Task: estimate the HSE06 on r2SCAN geometries result for an O atom (bonded to 2 In and 1 Ga; 3.89 Å from the defect) at an O vacancy holding one H (charge -1; as H on metal; the missing O was bonded to 2 In and 1 Ga; nearest metals Ga at 1.5 Å, In at 2.0 Å, In at 2.6 Å, In at 3.2 Å and Ga at 3.2 Å) in indium gallium oxide (amorphous, 2 In per 1 Ga) (remark: such values missed their lab check; a learned potential made the glass; it may ionize in a larger cell; metals trap two of the electrons, and in HSE06 such forms are almost never as stable as charge +1).
Answer: quadrupole coupling C_Q of ¹⁷O 4.28 MHz

Task: estimate the DD-RSH-CAM result for Sr replacing Ti in rutile titanium(IV) oxide [#136].
Answer: transition level above valence band (0/-2) 1.34 eV and transition level below conduction band (0/-2) 2.77 eV